Calculated properties

* Y5Si2Sb2 (Cmce), (100) surface: r2SCAN meta-GGA work function 4.14 eV
* intermetallic ZrW7(312) slab (P4/mmm, No. 123): r²SCAN+rVV10 work function 4.14 eV
* W2Si (I4/mcm), (312) surface: r²SCAN+rVV10 work function 4.65 eV
* SbTe2Se6 (C2/m), (20-1) surface: r²SCAN+rVV10 work function 5.43 eV
* CaZnSi (calcium zinc silicide) (P63/mmc, No. 194), (0001) surface: r2SCAN meta-GGA work function 1.55 eV
* intermetallic LiMg2Ag2(021) slab (Cmcm, No. 63): r2SCAN meta-GGA work function 3.27 eV
* intermetallic BaAgInSn2(110) slab (I4mm, No. 107): r2SCAN meta-GGA work function 3.32 eV
* SrIn2P2 (strontium indium phosphide) (P63/mmc, No. 194), (10-10) surface: r2SCAN meta-GGA work function 3.24 eV
* intermetallic TiCo4Ga3(100) slab (I4/mmm, No. 139): r2SCAN meta-GGA work function 4.74 eV
* Co5Ir2 (C2/m), (111) surface: r2SCAN meta-GGA work function 4.75 eV
* TaAl (P4/mmm), (110) surface: r2SCAN meta-GGA work function 4.13 eV
* Ta5Se2 (tantalum selenide) (I4/mmm, No. 139), (001) surface: r²SCAN+rVV10 work function 3.88 eV